Computed values

## Ni2AuIn (space group P4/mmm), on the lattice of Pd2AuIn
rev-vdW-DF2 results
net magnetic moment μ: 0.00 μB per atom

## ordered In$_{0.2}$Ga$_{0.8}$N (space group I$\bar{4}$m2, tetragonal)
r²SCAN results
remark: without LO-TO splitting
highest Γ-point phonon frequency: 696 1/cm

## LiBF$_{4}$ (space group Cmcm, orthorhombic)
r²SCAN results
ΔH$_{f}$: -3.17 eV/atom
experiment: LiBF4 (orthorhombic): formation enthalpy = -1876 kJ/mol, or -3.241 eV/atom (298.15 K)

## MgHfZrPd (space group P4mm)
PBEsol results
θ$_{D}$^el: 284.4 K